Formula; Space group; Functional; Remark; Result
orthorhombic Sc2AlSi (scandium aluminum silicide); Amm2; r2SCAN+rVV10; -; "elongation of the equilibrium crystal habit 1.06; degree of flatness of the equilibrium particle shape 1.14; fractional area of the dominant set of symmetry-equivalent faces on the Wulff polyhedron 53 %; area-weighted mean surface energy from the Wulff construction 1.464 J/m^2; formation energy at a particle size of 5 nm -0.429 eV atom⁻¹; equilibrium crystal shape (ECS) sphericity Ψ 0.90"
orthorhombic Ba-Pd-Al compound BaPd2Al3; Cmcm; r2SCAN+rVV10; -; "elongation of the equilibrium crystal habit 1.1; degree of flatness of the equilibrium particle shape 1.03; fractional area of the dominant set of symmetry-equivalent faces on the Wulff polyhedron 28 %; area-weighted mean surface energy from the Wulff construction 1.286 J/m^2; formation energy at a particle size of 5 nm -0.531 eV atom⁻¹; equilibrium crystal shape (ECS) sphericity Ψ 0.95"
monoclinic Cu2GaTe3 (copper gallium telluride); Cc; r2SCAN+rVV10; with most of the surface rearranged; "elongation of the equilibrium crystal habit 1.05; degree of flatness of the equilibrium particle shape 1.023; fractional area of the dominant set of symmetry-equivalent faces on the Wulff polyhedron 21 %; area-weighted mean surface energy from the Wulff construction 0.57 J/m^2; formation energy at a particle size of 5 nm -0.124 eV atom⁻¹; equilibrium crystal shape (ECS) sphericity Ψ 0.96"
tetragonal Li-Ni-In compound LiNiIn4; I4/mcm; r2SCAN+rVV10; -; "elongation of the equilibrium crystal habit 1; degree of flatness of the equilibrium particle shape 1.05; fractional area of the dominant set of symmetry-equivalent faces on the Wulff polyhedron 25 %; area-weighted mean surface energy from the Wulff construction 0.85 J/m^2; formation energy at a particle size of 5 nm -0.066 eV atom⁻¹; equilibrium crystal shape (ECS) sphericity Ψ 0.98"
rhombohedral Dy3Se2 (dysprosium selenide); R-3m; r2SCAN+rVV10; -; "elongation of the equilibrium crystal habit 1.2; degree of flatness of the equilibrium particle shape 1; fractional area of the dominant set of symmetry-equivalent faces on the Wulff polyhedron 97 %; area-weighted mean surface energy from the Wulff construction 0.82 J/m^2; formation energy at a particle size of 5 nm -1.448 eV atom⁻¹"
orthorhombic NaTa3N5 (sodium tantalum nitride); Cmcm; r2SCAN; -; "elongation of the equilibrium crystal habit 1.05; degree of flatness of the equilibrium particle shape 1.19; fractional area of the dominant set of symmetry-equivalent faces on the Wulff polyhedron 27 %; area-weighted mean surface energy from the Wulff construction 1.19 J/m^2; formation energy at a particle size of 5 nm -1.056 eV atom⁻¹; equilibrium crystal shape (ECS) sphericity Ψ 0.91"
tetragonal Hg-Tl compound Hg8Tl; I4/mmm; r2SCAN+rVV10; -; "elongation of the equilibrium crystal habit 1; degree of flatness of the equilibrium particle shape 1.019; area-weighted mean surface energy from the Wulff construction 0.44 J/m^2; formation energy at a particle size of 5 nm 0.062 eV atom⁻¹; equilibrium crystal shape (ECS) sphericity Ψ 0.97"
orthorhombic Gd-Ni-Al compound GdNi4Al; Cmmm; r2SCAN; -; "elongation of the equilibrium crystal habit 1.11; degree of flatness of the equilibrium particle shape 1.01; area-weighted mean surface energy from the Wulff construction 1.955 J/m^2; formation energy at a particle size of 5 nm -0.254 eV atom⁻¹; equilibrium crystal shape (ECS) sphericity Ψ 0.96"